Computed values

## Au2Pd2SnBi (Cmcm)
r2SCAN meta-GGA results
calculated Eg: 0.0 eV

## Ni₄In (Immm), ferromagnetic
r2SCAN meta-GGA results
unit-cell parameter a: 2.841 angstrom
b: 3.200 angstrom
c: 13.61 angstrom
mass density: 9.383 g/cm^3
average nearest-neighbour interatomic distance: 2.459 angstrom